amorphous InGaZnO₄ quenched at 3 K/ps, In atom (bonded to 5 O; 3.73 Å from the defect) at an O vacancy holding two H (charge +2; as one H on metal and a hydroxyl; the missing O was bonded to 3 Ga; nearest metals Ga at 1.6 Å, Ga at 2.1 Å, Ga at 2.7 Å, Ga at 2.9 Å and In at 3.4 Å) | r2SCAN (remark: such values missed their lab check, which had only other elements; a learned potential made the glass; includes a lasting rearrangement of the glass) | ¹¹⁵In NMR quadrupolar coupling parameter C_Q -220 MHz | quadrupolar asymmetry 0.38
amorphous oxide with a metal composition of In:Ga:Zn = 2:1:1, In atom (bonded to 6 O; 2.89 Å from the defect) at interstitial H (charge -1; as a hydroxyl; nearest metals Ga at 2.5 Å, Ga at 2.6 Å, In at 2.7 Å, In at 2.7 Å and In at 2.8 Å) | LAK on r2SCAN geometries (remark: such values missed their lab check, which had only other elements; a learned potential made the glass; metals trap two of the electrons, and in HSE06 such forms are almost never as stable as charge +1; includes a lasting rearrangement of the glass) | ¹¹⁵In NMR quadrupolar coupling parameter C_Q 203 MHz
amorphous In2O3, In atom (bonded to 4 O; to 5 O without the defect; 2.64 Å from the defect) at an O vacancy (charge +2; the missing O was bonded to 3 In; nearest metals In at 2.2 Å, In at 2.6 Å, In at 2.7 Å, In at 3.4 Å and In at 3.7 Å) | LAK on r2SCAN geometries (remark: such values missed their lab check, which had only other elements; a learned potential made the glass; includes a lasting rearrangement of the glass) | ¹¹⁵In NMR quadrupolar coupling parameter C_Q 323 MHz
amorphous In-Zn oxide (In:Zn = 1:1), In atom (bonded to 5 O; to 6 O without the defect; 2.60 Å from the defect) at an O vacancy (charge +2; the missing O was bonded to 3 In and 1 Zn; nearest metals In at 2.1 Å, Zn at 2.5 Å, In at 2.6 Å, In at 2.6 Å and In at 3.5 Å) | HSE06 on r2SCAN geometries (remark: such values missed their lab check, which had only other elements; a learned potential made the glass; includes a lasting rearrangement of the glass) | ¹¹⁵In NMR quadrupolar coupling parameter C_Q -218 MHz
amorphous oxide with a metal composition of In:Ga:Zn = 2:1:2, In atom (bonded to 4 O; 3.99 Å from the defect) at interstitial H (charge -1; as H on metal; nearest metals Zn at 1.6 Å, In at 2.0 Å, Zn at 2.8 Å, Zn at 3.5 Å and Zn at 3.6 Å) | r2SCAN (remark: such values missed their lab check, which had only other elements; a learned potential made the glass; usually not the lowest form at this charge; the sign means little, as η is near 1) | ¹¹⁵In NMR quadrupolar coupling parameter C_Q 219 MHz | quadrupolar asymmetry 0.95